Simulation summary

With r²SCAN+rVV10, we obtain for C2H6 adsorbate on a bare hexagonal La2O3(0001) slab (molecular adsorption, coverage 0.83 nm⁻²) a shortest bond from adsorbate C to surface La of 3.34 Å, a largest change in C-H bond length on adsorption of 0.004 Å and a largest change in C-C bond length on adsorption of -0.001 Å.